Simulation summary

The v_Ba× defect (site 2 of 3) in Ba₃MgTaNbO₉ (space group P3m1) (30 atoms per supercell, pure elements as reference) was studied in PET-OMat-S (machine-learned potential), where its E_form equals 8.19 eV.